Simulation summary

Within PBEsol, a Co_Fe center in Mn-Fe-Ga compound MnFe2Ga3 (space group Cmmm) (1 out of 12) is found to have a density of states within about 0.4 eV of the Fermi level of 0.707 states/eV per atom, a spin polarisation near the Fermi level of 2.61 %, a net spin moment of the cell of 1.398 μB and a largest spin moment on one atom of 2.603 μB.